DFT results

intermetallic VRuFePt (Pmmm, #47), Pt-site Pd, 1 in 8; r²SCAN+rVV10 (remark: doubtful); density of states within about 0.4 eV of the Fermi level 0.733 states/eV per atom; spin polarisation near the Fermi level -44.93 %; net spin moment of the cell 20.05 μB; largest spin moment on one atom 3.151 μB
MgRh2Ni (I-4m2), neutral Rh vacancy (site 2 of 2), 32-atom cell; hybrid DFT (HSE06) (remark: doubtful: the average over energy may be far from the value at the Fermi level itself, and can even change the other way); density of states within about 0.4 eV of the Fermi level 0.573 states/eV per atom
intermetallic ScHfIrCo (F-43m, #216); AM05; density of states within about 0.4 eV of the Fermi level 0.729 states/eV per atom; largest spin moment on one atom 0.000 μB
intermetallic TaZnAl₂ (P4/mmm, #123), neutral Ta-on-Al antisite defect, 32-atom cell; DFT-PBEsol; density of states within about 0.4 eV of the Fermi level 0.411 states/eV per atom
BaIrGa2 (P63/mmc), neutral Ba vacancy, 32-atom cell; DFT-PBEsol; density of states within about 0.4 eV of the Fermi level 0.647 states/eV per atom
ruthenium bismuth oxide (RuBi₂O₆) (C2/m, #12); hybrid DFT (HSE06); density of states within about 0.4 eV of the Fermi level 0.154 states/eV per atom
zirconium vanadium tungsten nitride (ZrV₂WN₂) (Pmma, #51); r²SCAN+SOC; density of states within about 0.4 eV of the Fermi level 0.481 states/eV per atom
Mo10CuRhAl4 (I-42m); DFT (r2SCAN); density of states within about 0.4 eV of the Fermi level 0.579 states/eV per atom; energy of mixing from Mo5CuAl2 and Mo5RhAl2 in the P-4m2 structure -6.374 meV/atom
L21 AlCo₂Mn, Co-site Zn, 1 in 16; DFT-PBEsol; density of states within about 0.4 eV of the Fermi level 0.667 states/eV per atom; spin polarisation near the Fermi level 55.28 %; net spin moment of the cell 31.89 μB; largest spin moment on one atom 2.615 μB
strontium aluminum silicide (SrAlSi₂) (P-3m1, #164); M11-L; density of states within about 0.4 eV of the Fermi level 0.156 states/eV per atom
intermetallic LaScGa₂ (P4/mmm, #123), neutral La monovacancy, 32-atom cell; OFR2; density of states within about 0.4 eV of the Fermi level 0.645 states/eV per atom
strontium iridium rhodium oxide (Sr₂IrRhO₈) (C2, #5); DFT (r2SCAN); density of states within about 0.4 eV of the Fermi level 0.766 states/eV per atom; energy of mixing from SrIrO4 and SrRhO4 in the C2/c structure 14.87 meV/atom
CuAl2-type NiTa₂ (I4/mcm, #140); optPBE-vdW; density of states within about 0.4 eV of the Fermi level 0.943 states/eV per atom
D022 InPd₃, Pd-site Sb (site 2 of 2), 1 in 24; r²SCAN+SOC; density of states within about 0.4 eV of the Fermi level 0.423 states/eV per atom
antifluorite magnesium plumbide, Mg-site Au, 1 in 16; TM; density of states within about 0.4 eV of the Fermi level 0.191 states/eV per atom
intermetallic La₁₂Y₃In (P4/mmm, #123), neutral La monovacancy (site 1 of 5), 32-atom cell; hybrid DFT (HSE06) (remark: doubtful: the cells may differ in a second way, such as a distortion that only some of them made, so their differences needn't come from the stated change); density of states within about 0.4 eV of the Fermi level 1.042 states/eV per atom
barium germanide (BaGe₆) (P2₁/m, #11), neutral B interstitial, 28-atom cell; rev-vdW-DF2 (remark: doubtful: the average over energy may be far from the value at the Fermi level itself, and can even change the other way); density of states within about 0.4 eV of the Fermi level 0.342 states/eV per atom
intermetallic Sc₂PdAu (P4/mmm, #123); DFT-PBEsol; density of states within about 0.4 eV of the Fermi level 0.786 states/eV per atom
rock-salt lutetium monoselenide; SOGGA; density of states within about 0.4 eV of the Fermi level 0.420 states/eV per atom
intermetallic Pt₆Cu₅Al (C2/m, #12), Cu-site Co (site 3 of 3), 1 in 15; optB88-vdW; density of states within about 0.4 eV of the Fermi level 0.632 states/eV per atom; spin polarisation near the Fermi level -14.34 %; net spin moment of the cell 2.562 μB; largest spin moment on one atom 1.799 μB
CrPt7 (Fm-3m), Fe substituting for Cr, 1 in 4; DFT (r2SCAN); density of states within about 0.4 eV of the Fermi level 1.216 states/eV per atom; spin polarisation near the Fermi level 12.85 %; net spin moment of the cell 19.57 μB; largest spin moment on one atom 3.686 μB
intermetallic V₅CrPd₂ (P-4m2, #115); DFT (r2SCAN) (remark: doubtful: the cells may be in different spin or electronic states, so their differences needn't come from the stated change); density of states within about 0.4 eV of the Fermi level 0.987 states/eV per atom; energy of mixing from Cr3Pd and V3Pd in the Pm-3n structure -73.01 meV/atom
tetragonal Mo5Si3 (I4/mcm), V substituting for Mo (6-fold site), 10% V; OFR2; density of states within about 0.4 eV of the Fermi level 0.617 states/eV per atom
intermetallic EuAg₄In₈ (C2/m, #12); hybrid DFT (HSE06); density of states within about 0.4 eV of the Fermi level 0.306 states/eV per atom; spin polarisation near the Fermi level 0.48 %; largest spin moment on one atom 7.030 μB
intermetallic CaAgAl₆ (P4/mmm, #123), neutral Ag-on-Ca antisite defect, 32-atom cell; DFT (r2SCAN); density of states within about 0.4 eV of the Fermi level 0.273 states/eV per atom
chromium (Pm-3n, #223), substitutional Zr (12-fold site), 1 in 32; r²SCAN+SOC; density of states within about 0.4 eV of the Fermi level 0.808 states/eV per atom
intermetallic IrSn (P-3m1, #164), Sn-site Ta, 1 in 18; HSEsol; density of states within about 0.4 eV of the Fermi level 0.278 states/eV per atom
intermetallic In₅Ga₃ (Fmmm, #69); r²SCAN+D3(BJ); density of states within about 0.4 eV of the Fermi level 0.406 states/eV per atom
tantalum niobium carbide (Ta₃Nb₅C₄) (P3m1, #156); hybrid DFT (HSE06); density of states within about 0.4 eV of the Fermi level 0.235 states/eV per atom
211 MAX phase AlTa₂C, Ta-site Zr, 2.78% Zr; hybrid DFT (HSE06); density of states within about 0.4 eV of the Fermi level 0.249 states/eV per atom
MgTiPdIn (P4mm), Cd substituting for In, 1 in 8; DFT (r2SCAN); density of states within about 0.4 eV of the Fermi level 0.725 states/eV per atom
lithium barium magnesium silicide (Li₂BaMg₂Si₂) (R-3m, #166), Li-site Ga, 1 in 14; hybrid DFT (HSE06); density of states within about 0.4 eV of the Fermi level 0.083 states/eV per atom